Simulation summary

Crystal, Space group, Theory, Result
tetragonal Zn₁₁Cr₄TiN₁₆, No. 81, GGA-PBEsol, maximum local magnetic moment 0.37 μB; net magnetization 0.06 T; abs(P(E_F)) 74 %; energy by which FM order is favored over the best competing order 10 meV per magnetic atom
Y2MoO5, I4/m, r²SCAN, maximum local magnetic moment 0.32 μB; net magnetization 0.00 T; energy by which FM order is favored over the best competing order -23 meV per magnetic atom